DFT-PBEsol gives Li3KI4 (Pm-3m) (remark: doubtful: the cell and its end members may not have kept one structure) an enthalpy of mixing ΔH_mix from the Fm-3m end members KI and LiI of 100.3 meV per atom.